Computed values

Ni6 Sn6 Ta5 (Cm, no. 8) | r²SCAN | V/N 18.3 A^3/atom
K1 Mn8 O16 (P4/n, no. 85) | GGA-PBEsol | V/N 10.6 A^3/atom
Al3 Ir4 K1 Sn1 (P4/nmm, no. 129) | r2SCAN+rVV10 | V/N 17.6 A^3/atom
As2 Be1 Si1 (Pna2₁, no. 33) | HSE06 | V/N 18.9 A^3/atom
Ba7 Br48 Ca16 Hg1 (Cm, no. 8) | r2SCAN0 | V/N 36.7 A^3/atom
Mg1 Rh2 Y2 (P4/mbm, no. 127) | GGA-PBEsol | V/N 20.5 A^3/atom
In1 Pb1 Ti2 (P4/mmm, no. 123) | r²SCAN | V/N 20.3 A^3/atom
C2 Nb1 Th1 (Pnma, no. 62) | GGA-PBEsol | V/N 14.7 A^3/atom
ScIrAl4GeSi (R3m) | r²SCAN | V/N 18.2 A^3/atom
Mg27 Pt1 Se26 (F4̄3m, no. 216) | HSEsol | V/N 25.9 A^3/atom
Al2 Fe2 Os2 Ti1 W1 (I4̄2d, no. 122) | r²SCAN | V/N 13.3 A^3/atom
Na3Nb4O8 (P-6m2) | r²SCAN | V/N 11.8 A^3/atom